DFT results

* RhIr3Al4 (#139): r²SCAN density ρ 12.23 g cm⁻³, formation energy with respect to competing phases 2 meV per atom, atomization energy per atom 6.22 eV atom⁻¹, electronic DOS g(EF) 0.27 per eV per atom
* Na3OI (Pm-3m): evGW0 from PBE evGW0 direct band gap 4.44 eV
* Rb3Cd2Br2F5 (I4/mmm): PBEsol density ρ 4.75 g cm⁻³
* Ir4Cd2B3 (#38): r2SCAN+rVV10 formation energy per atom -0.21 eV atom⁻¹
* caesium auride (#225): HSE06 calculated E_gap 2.50 eV [observed: CsAu (CsCl type, Pm-3m): optical gap 2.6 eV (298 K)]
* 20-µm-thick zinc-blende BP drift layer with a doping concentration of 3×10¹⁵ cm⁻³: Quantum ESPRESSO (PBE) breakdown voltage (BV) 362 V, peak E-field at breakdown 0.646 MV/cm, field strength for an electron impact ionisation rate of 10⁴ per cm 0.762 MV/cm, electron drift velocity at breakdown 1.33 10⁷ cm/s
* Si2O3Cl2 (#5): optB86b-vdW energy cost of exfoliation per unit area (ΔE_exf) 9.2 meV Å⁻²
* BN (P3112), (0001) surface: r2SCAN+D4 surface energy σ 0.17 J/m2
* BiThO (#129), spin polarization neglected: r²SCAN density ρ 11.20 g cm⁻³, atomization energy per atom 5.97 eV atom⁻¹, electronic DOS g(EF) 0.516 per eV per atom
* ZnSe, doped with 10^17 cm⁻³ Ag, grown at 800 °C with anion share 0: VASP (PBEsol with hybrid band edges) log₁₀ of the valence-band hole concentration in cm⁻³ 10.62, log10 concentration at the solubility limit (at./cm³) 14.80, thermodynamic supersaturation 0.481 eV
* GaAcO3 (#221): r²SCAN mean atomic volume 12.3 Å³/atom
* PbSb2O6-type calcium metaantimonate (#162): r²SCAN shallow-donor binding energy in the hydrogenic effective-mass approximation 99.56 meV, hydrogenic donor radius 8.3 angstrom, effective static dielectric constant seen by a point charge 8.8